Computed values

A neutral Pb interstitial in Pb6Sn2Se3Te5 [Amm2] (32-atom cell) was studied in vdW-DF3-opt1, where its calculated E_LUMO − E_HOMO equals 0.000 eV. A Ga-on-Sn substitution (GaSn) (site 4 of 6) in Pd6NiAu2Sn6 [No. 156] (on 1 of 18 sublattice sites) was studied in TM, where its D(E) averaged from about 0.4 eV below to about 0.4 eV above EF equals 0.409 states/eV per atom. A neutral vacancy on the Se sublattice (VSe) (site 3 of 4) in Pb5Sn2Se7 [No. 71] (28-atom supercell, elemental reference states) was studied in r2SCAN, where its formation enthalpy equals 2.47 eV. Sc3GaO [P63/mmc] was studied in HSEsol, where its D(E) averaged from about 0.2 eV below to about 0.2 eV above EF equals 0.802 states/eV per atom. ScCoP (0 1 0) [No. 62] (5.6 Å thick) was studied in PBEsol, where its γ_surf equals 2.29 J m⁻². Sc3Rh4Cu [No. 166] was studied in PBEsol, where its calculated band gap Eg equals 0.00 eV. A neutral vacancy on the Si sublattice (VSi) (site 4 of 11) in GeSi15 [No. 25] (32-atom supercell, Si-rich conditions) was studied in r2SCAN-L (remark: doubtful: it includes the strain energy of another functional's geometry), where its formation enthalpy equals 3.49 eV. NaBaAgSnSe4 (1 0 0) [No. 82] (14.8 Å thick) was studied in r2SCAN, where its γ_surf equals 0.28 J m⁻². Within r2SCAN, a neutral C vacancy in Sc3C2 [P-3m1] (35-atom cell) is found to have a D(E) averaged from about 0.4 eV below to about 0.4 eV above EF of 0.411 states/eV per atom. A film with its surfaces parallel to the (100) planes of PdGa3 (thickness ~8 Å, Al replacing the outermost Ga atoms) was studied in PBEsol (remark: doubtful), where its D(E) averaged from about 0.2 eV below to about 0.2 eV above EF equals 0.403 states/eV per atom. Within r2SCAN+D3(BJ), Ca2Ta2O7 [Fd-3m] is found to have a calculated largest gap near EF of 2.776 eV and a calculated E_LUMO − E_HOMO of 2.776 eV. Within mBEEF, PtNiF2 (11-20) [No. 166] (8.4 Å thick) (remark: doubtful: the run may have ended in a false, metastable or unconverged electronic or spin state) is found to have a D(E) averaged from about 0.2 eV below to about 0.2 eV above EF of 0.494 states/eV per atom and a spin polarization near the Fermi level of 4.77 %.